Simulation summary

clean (100) surface of TiN, reaction Ir(acac)3 → IrC5H7O2* + C5H7O2* + C5H7O2* (in which further bonds part too; Ir(acac)3 = tris(acetylacetonato)iridium), 1.78 nm² cell, gas at 10 Pa by transition-state theory on r²SCAN+rVV10 (remark: this method missed its lab check on sticking probabilities; a structure isn't fully relaxed) -> log10 γ (γ = reaction probability per collision) at 250 °C 0.0